La2Zn5Al3 [P-4m2, no. 115], at 3 gigapascals by HISS+SOC => theoretical band gap 0.00 eV
CSi7 [P-4m2, no. 115], +1.5% [110] uniaxial strain by r²SCAN => theoretical band gap 0.00 eV